First-principles data

Within r²SCAN, ThRhSn [P-62m] is found to have a volume of 22.6 Å³/atom.

K2PbO3 [Cmc21] was studied in HSE06, where its calculated band gap equals 2.79 eV.

Within r²SCAN+rVV10, ZnSb2 [Pna21] is found to have a density of 5.58 g/cm³, an energy above competing phases of 11 meV/atom and a cohesive energy of 2.47 eV/atom.

ilmenite-type MgSnO3 was studied in r²SCAN, where its hole mass in the heaviest direction equals 3.30 mₑ, its holes' distance to the next band at their edge equals 0.17 eV, its electrons' least distance to the next band, among the states near their edge equals 3.20 eV and its holes' least distance to the next band, among the states near their edge equals 0.00 eV.

Within r²SCAN+rVV10, Pd5AgP [P4/mmm] is found to have a volume of 15.1 Å³/atom.

BiI2Br [C2/m] was studied in r²SCAN+rVV10, where its energy of formation equals -0.58 eV/atom.

Within the Wannier-Mott model (on r²SCAN's masses and permittivity), Cu2WSe4 [I-42m] is found to have a radius of the exciton by the Wannier-Mott model of 6.4 Å and a binding energy of the exciton by the Wannier-Mott model of 0.172 eV.

Within r²SCAN, Na2Sm3O(BO3)3 [P1] is found to have an energy of formation of -3.04 eV/atom.